Computed values

Q: What does GGA-PBEsol give for the (010) face of monoclinic intermetallic NiCu<sub>5</sub> (#12) (3.8 Å film)?
A: The vacuum work function is 4.7 eV.

Task: estimate the HSE06 result for a 2D form of tin carbide SnC.
Answer: theoretical bandgap energy 2.0 eV

Q: What does PET-OMAD-S (machine-learned potential) give for Al4AsPS3 (P-6m2)?
A: The volume is 19 A^3/atom.

Task: estimate the GGA-PBEsol result for the (11-20) face of trigonal PtSeTe (#156) (9.8 Å film).
Answer: electronic DOS in a window of about ±0.2 eV centered on the Fermi energy 0.292 states/eV per atom

Task: estimate the GGA-PBEsol result for the (110) face of B2 TiRu (#221) (4.3 Å film).
Answer: vacuum work function 4.5 eV

Task: estimate the SevenNet-0 (machine-learned potential) result for the (10-10) face of hexagonal SiPb (#186) (7.7 Å film).
Answer: surface energy 0.4 J/m^2

Q: What does PBE+D3(BJ) give for the (11-20) face of trigonal Al<sub>3</sub>PAsSb (#156) (8.2 Å film)?
A: The conduction band minimum below the vacuum level is 4.3 eV.

Task: estimate the SevenNet-0 (machine-learned potential) result for tetragonal manganese tin germanide MnSnGe (#129) (remark: not the ground state).
Answer: volume 18 A^3/atom

Task: estimate the PET-MAD-S 1.6 (machine-learned potential) result for CrSi2-type NbGe<sub>2</sub>.
Answer: elastic stiffness c44 118.7 GPa

Task: estimate the LDA result for the (100) face of monoclinic Ga<sub>2</sub>O<sub>3</sub> (12.1 Å film) (remark: doubtful: it includes the strain energy of another functional's geometry).
Answer: surface energy 0.8 J/m^2

Task: estimate the GGA-PBE result for monoclinic Au<sub>4</sub>N<sub>3</sub>Br<sub>3</sub> (#5).
Answer: average distance from Br to its 2 nearest neighbors 2.606 angstrom

Task: estimate the GGA-PBEsol result for the (010) face of monoclinic Si<sub>2</sub>GeC (#8) (3.4 Å film).
Answer: surface energy 0.7 J/m^2

Task: estimate the r²SCAN result for tetragonal PbCdSSe (#119) (remark: doubtful: the cell and its end members may not have kept one structure).
Answer: excess enthalpy over a mechanical mixture of P4/mmm Pb<sub>2</sub>SSe and P4/mmm Cd<sub>2</sub>SSe 28.08 meV per atom

Task: estimate the rSCAN result for a neutral Ta interstitial in Ta2N (P-31m) (27-atom cell).
Answer: electronic DOS in a window of about ±0.4 eV centered on the Fermi energy 0.419 states/eV per atom

Task: estimate the r²SCAN result for the (10-10) face of hcp Hf (#194) (10.9 Å film).
Answer: electronic DOS in a window of about ±0.2 eV centered on the Fermi energy 1.283 states/eV per atom

Task: estimate the optB88-vdW result for the (001) face of monoclinic CoIrGeSi (#4) (9.6 Å film).
Answer: theoretical bandgap energy 0.0 eV

Task: estimate the LDA result for a 2D form of orthorhombic ordered Hf<sub>0.5</sub>Zr<sub>0.25</sub>Ti<sub>0.25</sub>NBr (#42) (2 layers) (remark: doubtful).
Answer: ionization potential 6.6 eV

Q: What does GGA-PBE give for the (11-20) face of rhombohedral scandium niobium cobalt antimonide ScNbCo<sub>2</sub>Sb<sub>2</sub> (#160) (4.2 Å film)?
A: The ionization potential is 3.8 eV.

Task: estimate the GGA-PBEsol result for orthorhombic intermetallic Co<sub>3</sub>Cu<sub>3</sub>Sn<sub>2</sub> (#25).
Answer: E<sub>form</sub> 0.0 eV/atom

Task: estimate the SCAN result for a neutral Mo monovacancy (V<sub>Mo</sub>) in trigonal ordered W<sub>0.5</sub>Mo<sub>0.5</sub>STe (#156) (24-atom cell, from the pure elements) (remark: doubtful: it includes the strain energy of another functional's geometry).
Answer: formation energy E<sub>f</sub> 4.1 eV

Task: estimate the PET-OMAD-S (machine-learned potential) result for a neutral Ti vacancy in LiTi2S4 (Fd-3m) (28-atom cell, from the pure elements).
Answer: formation energy E<sub>f</sub> 4.4 eV

Q: What does HSE06@PBE give for a sheet of MoSTe (Cm) (2 layers) (remark: doubtful)?
A: The conduction band minimum below the vacuum level is 4.2 eV.

Task: estimate the PBE+D3(BJ) result for a neutral Bi monovacancy (V<sub>Bi</sub>) (site 3 of 3) in nevskite (BiSe) (#164) (36-atom cell, Bi-rich).
Answer: formation energy E<sub>f</sub> 2.3 eV

Experiment gives bulk GaN (P63mc) a band gap of 3.5 eV (bulk).
Task: estimate the GGA-PBE result for the (10-10) surface of wurtzite GaN (P63mc) (8.4 Å film).
Answer: theoretical minimum direct band gap 1.547 eV